| Compound | System | Functional | Remark | Result |
|---|---|---|---|---|
| the product complex of the gas-phase ligand exchange WO2Cl2 + Ga(CH3)3 → WO2(CH3)Cl + Ga(CH3)2Cl | singlet | ωB97X-D3(BJ) | - | entropy change from the isolated reactants at 298 K and 1 bar -174.2 J/(mol K); internuclear distance R(O–Ga) of the additional bond between the two reactant fragments 2.01 Å; O-Ga Mayer bond order (extra bond between the reactants) 0.45; q_Hirshfeld (first reactant fragment) -0.15 e |
| product complex of the gas-phase protolysis Sc(Me-amd)Cp2 + HI → Sc(Me-amd)CpI + CpH | singlet; Me-amd: N,N'-dimethylacetamidinate | ωB97X-D3(BJ) | - | entropy change from the isolated reactants at 298 K and 1 bar -151.3 J/(mol K); q_Hirshfeld (first reactant fragment) 0.24 e |
| entrance complex for the Ir(CO)₄ + NH₃ abstraction channel of the gas-phase IrH(CO)₄ + NH₂ reaction | multiplicity: doublet | ωB97X-D3(BJ) | - | entropy change from the isolated reactants at 298 K and 1 bar -103.9 J/(mol K); q_Hirshfeld (first reactant fragment) 0.01 e; net spin population (α − β) on the first reactant moiety 0.05 |
| product complex of the gas-phase protolysis Ti(N(CH3)2)4 + CH3CH(CH3)OH → Ti(CH3CH(CH3)O)(N(CH3)2)3 + HN(CH3)2 | multiplicity: singlet | ωB97X-D3(BJ) | - | entropy change from the isolated reactants at 298 K and 1 bar -203.5 J/(mol K); q_Hirshfeld (first reactant fragment) 0.08 e |
| product complex of the gas-phase protolysis Cu(P(CH3)3)(acac) + HCl → Cu(P(CH3)3)Cl + Hacac | singlet; Hacac: acetylacetone (enol), acac: acetylacetonate | ωB97X-D3(BJ) | - | entropy change from the isolated reactants at 298 K and 1 bar -143.8 J/(mol K); internuclear distance R(O–H) of the additional bond between the two reactant fragments 1.59 Å; O-H Mayer bond order (extra bond between the reactants) 0.18; q_Hirshfeld (first reactant fragment) 0.33 e |
| reactant complex of the gas-phase reaction Hf(N(CH3)2)4 + C6H5OH → Hf(OC6H5)(N(CH3)2)3 + HN(CH3)2 | singlet; second reactant: a molecular model of a phenolic hydroxyl; surface modeled: an oxidised carbon mask, or a resist | ωB97X-D3(BJ) | - | entropy change from the isolated reactants at 298 K and 1 bar -189.0 J/(mol K); q_Hirshfeld (first reactant fragment) 0.06 e |
| exit-channel complex of the protolysis WOCl₃F(g) + HCl(g) → WOCl₄(g) + HF(g) | multiplicity: singlet | ωB97X-D3(BJ) | - | entropy change from the isolated reactants at 298 K and 1 bar -128.6 J/(mol K); q_Hirshfeld (first reactant fragment) -0.06 e |
| pre-reactive complex in the gas-phase reaction of RhCl₃ with HN(CH₃)₂ forming Rh(N(CH₃)₂)Cl₂ and HCl | multiplicity: singlet | ωB97X-D3(BJ) | a ground state's spin is unsure | entropy change from the isolated reactants at 298 K and 1 bar -171.8 J/(mol K) |
| entrance-channel complex of the gas-phase MoO₂(CH₃O)Br + CH₃OH → MoO₂(CH₃O)₂ + HBr protolysis | multiplicity: singlet | ωB97X-D3(BJ) | - | entropy change from the isolated reactants at 298 K and 1 bar -173.8 J/(mol K); q_Hirshfeld (first reactant fragment) -0.19 e |
| an intermediate of the gas-phase ligand exchange In(CH3)3 + Al(N(CH3)2)3 → In(N(CH3)2)(CH3)2 + Al(N(CH3)2)2(CH3) | singlet, with both the old and the new bonds | ωB97X-D3(BJ) | - | entropy change from the isolated reactants at 298 K and 1 bar -199.7 J/(mol K); q_Hirshfeld (first reactant fragment) 0.09 e |
| precursor complex in the gas-phase ligand metathesis of ScCl₃ with SiF₄ giving ScCl₂F and SiClF₃ | multiplicity: singlet | ωB97X-D3(BJ) | - | entropy change from the isolated reactants at 298 K and 1 bar -134.5 J/(mol K); q_Hirshfeld (first reactant fragment) -0.19 e |
| product complex of the gas-phase protolysis NbCp(CO)4 + HI → NbI(CO)4 + CpH | multiplicity: singlet | ωB97X-D3(BJ) | - | entropy change from the isolated reactants at 298 K and 1 bar -153.9 J/(mol K); q_Hirshfeld (first reactant fragment) 0.23 e |